DFT results

[r²SCAN-D4//ωB97X-D3(BJ)] the gas-phase dissociation Mo(OAc)2 → Mo(OAc) + OAc (remark: not checked against measurements): BDE at 0 K = 5.10 eV
[r²SCAN+rVV10] hydroxylated monoclinic HfO2(001), with 7.6 bridging OH per nm², band of the O-H stretch of OH bonded to three Hf (one mode per cell) at the reacting site after the step O-H* + HfCl4 → O-HfCl3* + HCl, 1.1 nm² cell (remark: not checked against measurements; the product may have lower forms): out-of-plane IR intensity per cell = 6.5 km/mol
[rev-vdW-DF2 with HSE06 band edges] GeSi3 (P-4m2), interstitial Ni, an ordered alloy, with the pure elements as reservoirs (remark: a lower state may be missing; not checked against measurements): formation energy (E_F = E_g/2) = 0.87 eV, most stable charge state with the Fermi level at midgap = 0.00 e
[LAK on r²SCAN geometries] InGaZnO₄ (R3m) doped with germanium to 7.7×10²⁰ atoms/cm³ (6.25% of the gallium sites), crystal with Ga and Zn in separate layers, periodic array of neutral dopants, at the undoped r2SCAN lattice, no spin-orbit coupling (remark: the same calculation in HSE06 missed its lab check): cc component of the optical mass tensor for undoped host bands rigidly filled to the same electron density = 0.400 m_0, Drude effective mass transverse to the c axis of the dopant-free host with the same number of electrons in rigid bands = 0.391 m_0
[HSE06 on r²SCAN+rVV10 geometries] t-phase ZrO₂ (P42/nmc) with 3.12% Ca (cation-site basis) and 1.56% compensating O vacancies (O-site basis), clamped to the polar phase's (111) plane at 0% biaxial strain, in its own lowest orientation, one quasi-random Zr31CaO63 cell (remark: the same calculation in r2SCAN+rVV10 missed its lab check): film energy relative to the polar orthorhombic phase (Pca2_1) film = 20.9 meV per formula unit
[rev-vdW-DF2] Ru(CH₂CHCHCH₂)* → Ru(CH₂CHCCH₂)* + H* on Ru(10-15) (remark: this method missed its lab check): activation energy (E_a) relative to the adsorbed reactant state = 0.95 eV
[r²SCAN+rVV10] 4-formula-unit perovskite SrTiO₃ cell containing 1 W in place of Ti and 1 vacant Sr site, lowest arrangement found, stress-free, space group P1 (remark: not checked against measurements): effective CN of Ti atoms = 5.6, maximum Ti displacement from the ideal position = 0.20 Å, average length of the bonds to tungsten = 1.908 Å, min. W bond length = 1.841 Å, effective CN of W atoms = 5.9, maximum W displacement from the ideal position = 0.07 Å
[collision-limit rate theory on ωB97M-V//ωB97X-D3(BJ)] the gas-phase protolysis IrCl(CO)3 + CH3OH → Ir(CH3O)(CO)3 + HCl (remark: this method missed its lab check on rates; no saddle was found, and the real rate may be far lower): log₁₀ of an upper limit to the reaction efficiency per collision at 100 °C in the high-pressure limit = -13.7, log₁₀ of an upper limit to the reaction efficiency per collision at 200 °C in the high-pressure limit = -11.0, log₁₀ of an upper limit to the reaction efficiency per collision at 300 °C in the high-pressure limit = -9.2, log₁₀ of an upper limit to the reaction efficiency per collision at 400 °C in the high-pressure limit = -7.9
[r2SCAN meta-GGA] O vacancy occupied by two H in amorphous In-Ga oxide with In:Ga = 3:1, Fermi level at the conduction band minimum, against ½O2 and ½H2 (remark: a learned potential made the glass; not checked against measurements): σ of the defect formation energy E^f over all sampled sites for q = +2 = 0.51 eV, σ of the defect formation energy E^f over all sampled sites for q = 0 = 0.31 eV
[ωB97M-V//ωB97X-D3(BJ)] the gas-phase dissociation ZnEt(OSiMe3) → ZnEt + OSiMe3 (remark: not checked against measurements): BDE at 0 K = 4.54 eV
[r²SCAN+rVV10//rev-vdW-DF2] decomposition of H₂O* to OH* + H* over silicon-terminated tetragonal MoSi₂(112) with preadsorbed oxygen (14.5 atoms/nm²), 1.24 nm² cell (remark: the same calculation in rev-vdW-DF2 missed its lab check on clean surfaces' barriers; the layer has a lower arrangement that the search missed; the barrier may be too high, as the path starts above the reactants' lowest state; the surface itself rearranges; the layer rearranges into a higher form than its reference, and a lower one may exist; may include a further rebuilding of the surface; any barrier to entering the layer is left out): E_TS relative to the gas-phase reactant = -0.01 eV
[transition-state theory on HSE06-D3(BJ)//r²SCAN+rVV10] amorphous Al₂O₃ with 7.2×10¹⁴ OH/cm², reaction O-H* + MoO2Cl2 → O-MoO2Cl* + HCl at a full inhibitor layer of benzenethiol (bound by PhSH + OH* → C6H5S* + H2O; 2.7 per nm²), less one molecule per cell,, 1.11 nm² cell, gas at 10 Pa (remark: not checked against measurements; one patch of a glass that a learned potential made; the slab has a lower form; with estimated vibrations): log10 of the surface reaction rate constant relative to the adsorbed state, k in s⁻¹, T = 400 °C = 3.5
[DFT-LDA] rutile TiO₂ supercell (8 formula units) with 1 Sn substituting for Ti, (001) film at +2% biaxial strain, space group P-1, the ideal rutile cell's axes a ≤ b, single domain at 0 K and fixed strain (remark: the same calculation in r2SCAN+rVV10 missed its lab check; functionals disagree on whether it's polar; undoped rutile TiO2 comes out much too soft): out-of-plane ε_r between E = −1 and +1 MV/cm = 165, electric-field-induced polarisation normal to the film plane at 1 MV/cm = 14.54 μC cm⁻², energy stored per unit volume at a through-thickness field of 1 MV/cm = 6.73 J/cm³
[PBE0-D3(BJ)] gas-phase reaction AlH2(Me-amd) → AlH2(CH3) + CH3NCNCH3, Me-amd: N,N'-dimethylacetamidinate (remark: a bond opens before this saddle, over an unknown barrier): modulus of the imaginary harmonic frequency of the transition structure = 415 cm^-1, transition-state C–C bond length for the bond being broken = 2.155 Å, Al–N distance in the transition state, breaking bond = 1.887 Å, forming Al-C bond distance at the TS = 2.091 Å
[HSE06 on r²SCAN+rVV10 geometries] defect associate of a vacant Ga site and O replacing N at the 180° (21-30) domain boundary in wurtzite-type GaN, an IDB* with a kink every 2½ cells, whose step moves those kinks, charge -2, defect at (0.333, 0.667, 0) and (-0.333, 0.333, 0) of the non-polar parent's cell, one defect per 87 Å² of wall (remark: not checked against measurements; uncorrected for its images' field, which can attract the wall): defect–domain-wall binding energy (positive = attractive) = 0.589 eV, absolute energy difference between the two domains = 0.000 eV
[r2SCAN meta-GGA] NiSi (Pnma), P interstitial (Pᵢ), most stable site, P takes a site of Ni and pushes that atom out, P next to 3 Ni and 4 Si, host Ni displaced off the lattice sites: P vibrational energy ħω (lowest of three modes, frozen host lattice) = 30 meV, energy quantum of the second-highest of the three localised phosphorus vibrations with the host held fixed = 46 meV, highest P vibrational frequency ħω in the rigid-lattice approximation = 52 meV
[ωB97M-V//ωB97X-D3(BJ)] gas-phase dissociation PhNHMe → Ph + NHMe, parent molecule: N-methylaniline (remark: not checked against measurements): BDE at 0 K = 4.30 eV
[PW6B95-D3(BJ)//ωB97X-D3(BJ)] the reactant complex of the gas-phase silylation GaF3 + SiH4 → Ga(SiH3)F2 + HF, singlet (remark: not checked against measurements): enthalpy relative to the separated reactants at 298 K = -30.5 kJ/mol
[HSE06 hybrid DFT] ZrSiO4 (I41/amd), interstitial H: shortest H–O bond length, q = +1 = 1.01 Å, shortest H–Si bond length, q = -1 = 1.62 Å
[rev-vdW-DF2] reaction MoO2(acac)2* → MoO(acac)2* + O* on Mo(321), acac: acetylacetonate (remark: this method puts whole depositions too far uphill): reaction energy with each species adsorbed separately = -1.85 eV
[LAK on r²SCAN geometries] cubic SiC (3C, F-43m) with 3.12% of the silicon atoms replaced by tellurium (1.5×10²¹ cm⁻³), periodic array of neutral dopants, at the undoped r2SCAN lattice, site symmetry -43m, no spin-orbit coupling (remark: not checked against measurements; another form is close in energy, and other methods may prefer it): height of the Fermi level above the conduction band bottom = 0.883 eV
[r²SCAN+rVV10] lanthanum–aluminum co-doped tetragonal Hf₀.₅Zr₀.₅O₂ (P42/nmc), on 3.12% and 3.12% of cation sites respectively, with 1.56% of O sites vacant as compensation, stress-free, one quasi-random Hf15Zr15LaAlO63 cell (remark: this method missed its lab check; the tetragonal cell is distorted, and is tetragonal only on average; the cell is held, and may deform if free): ⟨ε^S⟩, static relative permittivity = 35.6, minimum principal static dielectric constant (clamped, constant strain) = 26.2, middle eigenvalue of the static dielectric tensor at fixed strain = 30.9, largest principal static relative permittivity ε^S = 49.8
[RPBE] TiSi₂ (Fddd), Ag dopant on a Ti site (AgTi), with a the shortest axis and c the longest (remark: not checked against measurements): E_f − E_f,min for Ag sites, Ti-rich limit bounded by zero native defect formation energy = 1.91 eV, E_f − E_f,min for Ag sites, Si-rich limit bounded by zero native defect formation energy = 0.00 eV, ΔE_f relative to the most stable Ag site (midpoint chemical potentials) = 0.00 eV
[HSE06 hybrid DFT] O vacancy filled by one H in amorphous In-Ga-Zn oxide, In:Ga:Zn atomic ratio 4:1:1, mean over 4 sites with 4 In around the site (remark: a learned potential made the glass; not checked against measurements; in r2SCAN it would probably ionise first at some sites): lowest single-hop barrier from metal-bound H to hydroxyl, charge state +1 = 1.07 eV, E_a,min of a single metal-to-metal H hop, q = +1 = 1.77 eV
[LC-ωPBE-D3(BJ)/SMD//B3LYP-D4 with no outer waters] the aqueous conversion of [Zn(C7H5O2)(H2O)5]⁺ (octahedral, singlet, ligand bound by 1 carboxyl O) to [Zn(C7H5O2)(H2O)4]⁺ (octahedral, singlet, ligand bound by 2 carboxyl O), balanced by liquid water; ligand, in any protonation state: benzoate (remark: not checked against measurements): standard Gibbs energy change at 25 °C = -3.8 kJ/mol
[ωB97M-V/SMD//B3LYP-D4 with 12 explicit outer waters] formation of [Ni(C₆H₅O₃)(H₂O)₄]⁺ from [Ni(H₂O)₆]²⁺ and C₆H₅O₃⁻ with release of 2 H₂O in aqueous solution, ligand, in any protonation state: maltolate (remark: this method missed its lab check; the method's mean absolute error on like measurements is 1.8 log units): log10 of the association constant at 25 °C = 9.6, standard-state reaction Gibbs free energy (25 °C) = -54.9 kJ/mol
[r2SCAN meta-GGA] N dangling bond (backed by two Ga and one Al) with O in place of the N near the interface of Al2O3 on Al0.25Ga0.75N(0001), 1.3 Å into the Al0.25Ga0.75N from interface 2, the N face, (000-1), of Al0.25Ga0.75N against Al2O3 (remark: one site in one model; not checked against measurements): passivation reaction energy (negative if exothermic) exchanging atoms with O2 molecules and N2 molecules (Fermi level at mid-gap of Al0.25Ga0.75N) = -4.12 eV
[DFT (PBEsol)] orthorhombic (oIII, Pca2_1) HfO₂ with 1.56% of its oxygen sites left vacant without charge compensation, (001) film at +2% biaxial strain, Hf32O63 cell (remark: not checked against measurements): theoretical energy gap (counting any defect levels) = 1.64 eV
[r²SCAN+rVV10] organosilicate glass (SiCOH) with two methyl groups to three Si (modelled as Si27C18O45H54), reaction Si-CH3 + CH3OH → Si-OCH3 + CH4 of one molecule with one Si-CH3 bond, at one 1.85 Å bond picked as typical, with the attacked Si bonded to 3 O and 1 C, and the leaving C to 3 H and 1 Si at angles of 111°, 111° and 111° to the bond, with the molecule beside it, before it reacts (remark: the glass is a bond-switching model): d(Si–C) between the attacked and leaving atoms = 1.84 Å, separation between the Si under attack and the incoming molecule's O = 4.25 Å, distance between the attacking molecule's oxygen and the transferring hydrogen = 0.97 Å, internuclear distance r from the migrating H to the leaving-group C = 3.81 Å
[LAK on r²SCAN geometries] a-InZnO (In:Zn = 1:3), O atom (bonded to 2 In and 1 Zn; to 3 In and 1 Zn without the defect; 1.55 Å from the defect) at interstitial H (charge +1; as a hydroxyl; nearest metals Zn at 2.4 Å, Zn at 2.5 Å, Zn at 2.5 Å, Zn at 2.5 Å and In at 2.6 Å) (remark: such values missed their lab check; a learned potential made the glass): ¹⁷O C_Q = 3.05 MHz
[LAK on r²SCAN geometries] a-InGaZnO₄ model prepared by cooling at 3 K/ps, O atom (bonded to 1 In, 1 Ga and 2 Zn; 3.04 Å from the defect) at an O vacancy (charge +2; the missing O was bonded to 2 In, 1 Ga and 1 Zn; nearest metals In at 2.4 Å, In at 2.5 Å, Zn at 2.5 Å, Ga at 2.9 Å and Ga at 3.4 Å) (remark: such values missed their lab check; a learned potential made the glass): ¹⁷O C_Q = 3.78 MHz
[r²SCAN+rVV10] α-cristobalite SiO₂(101) surface with 4.9 single silanols/nm², etch step (*O)3HfF + H2O(g) → (*O)2HfF(OH)···*OH (H2O adding across the Hf-O back bond; Hf in place of the reacting Si atom), 1.63 nm² cell: highest occupied level of the slab relative to the vacuum level before reaction = -8.24 eV, position of the slab's lowest empty level prior to reaction, with the vacuum level set to zero = -1.61 eV, change in surface-normal dipole per cell at the TS vs. the pre-reaction surface (outward positive) = 0.19 e Å